| Crystal | Space group | Functional | Hill-averaged shear modulus G_H [GPa] | VRH Young's modulus [GPa] | Poisson's ratio (Voigt–Reuss–Hill average) | Longitudinal sound speed in the polycrystalline material [km s⁻¹] | Transverse elastic wave velocity in the polycrystal [km s⁻¹] | Debye characteristic temperature from elastic data [K] |
|---|---|---|---|---|---|---|---|---|
| ordered Sn₀.₅Ge₀.₅S₀.₅Te₀.₅ | Cm | PET-MAD-S 1.6 (machine-learned potential) | 14.97 | 37.06 | 0.238 | 2.877 | 1.687 | 184.0 |